BrErSe [No. 59] was studied in LDA+U (remark: not the ground state), where its net magnetization equals 1.00 μ_B/atom.

AlMn5Si2 [No. 139] was studied in PBEsol+SOC, where its net magnetization equals 0.65 μ_B/atom.

CoNi9Pt2 [No. 164] (+1% biaxial strain in the (0001) plane, other dimensions held) was studied in r2SCAN, where its net magnetization equals 0.82 μ_B/atom.

Within HSE06, FePtTaTi [No. 216] (remark: doubtful) is found to have a net magnetization of 0.28 μ_B/atom.

CoCu2Sn [No. 160] (at 2.5 GPa) was studied in r2SCAN, where its net magnetization equals 0.42 μ_B/atom.

Within HSE06, F3GaV [No. 221] (-1% biaxial strain in the (001) plane) is found to have a net magnetization of 0.00 μ_B/atom.

TaRuAgO6 [P312] was studied in optB88-vdW, where its net magnetization equals 0.16 μ_B/atom.

Within HSE06, mu-Fe7Nb6 [No. 166] is found to have a net magnetization of 1.29 μ_B/atom.

Within rMGGAC, antiperovskite Co3FeN (+1.2% uniaxial strain along [110]) is found to have a net magnetization of 1.62 μ_B/atom.

Within PBEsol, Co2Fe2Mn3 [No. 8] is found to have a net magnetization of 1.44 μ_B/atom.

Within PBEsol+U, α-MnO4S (-3.6% biaxial strain in the (001) plane, other dimensions held) is found to have a net magnetization of 0.83 μ_B/atom.

Within SOGGA, TiCo2 [I41/amd] is found to have a net magnetization of 0.06 μ_B/atom.